First-principles data

* Rb3Tl2InCl6 [C2/m]: r2SCAN + SOC SOC-induced valence-band spin splitting 0.00 meV, linear spin-splitting coefficient for holes 0.00 eV Å, CB spin splitting 0.00 meV, conduction-band spin-splitting coefficient α 0.00 eV Å
* PbB2S4 [No. 66]: r2SCAN + SOC SOC-induced valence-band spin splitting 0.00 meV, linear spin-splitting coefficient for holes 0.00 eV Å, CB spin splitting 0.00 meV, conduction-band spin-splitting coefficient α 0.00 eV Å
* C13H6F5N [No. 2]: r2SCAN + SOC SOC-induced valence-band spin splitting 0.00 meV, linear spin-splitting coefficient for holes 0.00 eV Å, CB spin splitting 0.00 meV, conduction-band spin-splitting coefficient α 0.00 eV Å
* RbTl2TaCl8 [No. 10]: r2SCAN + SOC SOC-induced valence-band spin splitting 0.00 meV, linear spin-splitting coefficient for holes 0.00 eV Å, CB spin splitting 0.00 meV, conduction-band spin-splitting coefficient α 0.00 eV Å
* YSe2 [P21/c]: r2SCAN + SOC SOC-induced valence-band spin splitting 0.00 meV, linear spin-splitting coefficient for holes 0.00 eV Å, CB spin splitting 0.00 meV, conduction-band spin-splitting coefficient α 0.00 eV Å
* Rb5InI6 [No. 12]: r2SCAN + SOC SOC-induced valence-band spin splitting 0.00 meV, linear spin-splitting coefficient for holes 0.00 eV Å, CB spin splitting 0.00 meV, conduction-band spin-splitting coefficient α 0.00 eV Å
* RbMgInO3 [Cmcm]: r2SCAN + SOC SOC-induced valence-band spin splitting 0.00 meV, linear spin-splitting coefficient for holes 0.00 eV Å, CB spin splitting 0.00 meV, conduction-band spin-splitting coefficient α 0.00 eV Å
* C2H6OS [No. 14]: r2SCAN + SOC SOC-induced valence-band spin splitting 0.00 meV, linear spin-splitting coefficient for holes 0.00 eV Å, CB spin splitting 0.00 meV, conduction-band spin-splitting coefficient α 0.00 eV Å